Simulation summary

At the PBEsol level, ScRhAu$_{2}$ (No. 123) shows a formation energy of -0.71 eV per atom.
According to PBEsol, Au$_{2}$AgZn (No. 6) has a longitudinal sound speed in the polycrystalline material of 3.369 km s⁻¹, a transverse sound velocity v$_{t}$ of the polycrystalline aggregate of 1.111 km s⁻¹ and a Debye temperature derived from elastic moduli of 148.9 K.
At the HSE06 level, LaAuZn$_{2}$Ga (No. 22) shows a volume per atom of 20.5 Å^3/atom.
According to r²SCAN+D3(BJ)-ATM, SnSi$_{3}$Ge$_{2}$N$_{8}$ (No. 6) (remark: doubtful: it includes the strain energy of another functional's geometry) has a ΔE$_{mix}$ vs. Pm SnSi$_{5}$N$_{8}$ and Pm SnGe$_{5}$N$_{8}$ of 16.40 meV/atom.
According to HSE06, L12 Ni$_{3}$Ge (-4.5% (111) biaxial strain, out-of-plane dimension fixed) has a Fermi velocity averaged over the Fermi surface of 2.108 10⁵ m/s, an E$_{strain}$ of 81.94 meV/atom and an avg. in-plane stress (+ = tension) of -30.13 GPa.
At the SCAN+rVV10 level, Ti2Si3C5 (R3m) (remark: doubtful: it includes the strain energy of another functional's geometry) shows a formation energy of -0.27 eV per atom.
According to MACE-MPA-0 (machine-learned potential), NiCu$_{3}$Al$_{4}$ (No. 123) (remark: doubtful: it relaxed to a cell whose proportions differ from the given one's by over 8%) has a formation energy of -0.30 eV per atom.
At the HSE06 level, K2InBr5 (C2) (remark: without LO-TO splitting) shows a maximum zone-center phonon frequency (no LO-TO splitting) of 214 cm^-1.
At the PBEsol level, PtNiCuAl$_{3}$ (No. 156) (under uniaxial strain of +2.4% in the [1$\bar{1}$00] direction) shows a volume per atom of 13.1 Å^3/atom.
According to TASK, BaSrSn$_{2}$N$_{4}$ (No. 82) has a calculated minimum direct band gap of 2.415 eV.
According to r2SCAN, NiLa$_{3}$O (No. 221) has a formation energy of -1.08 eV per atom.
At the LDA level, Ga3BAsSb2P (Pm) shows a D(E) averaged from about 0.2 eV below to about 0.2 eV above E$_{F}$ of 0.073 states/eV per atom.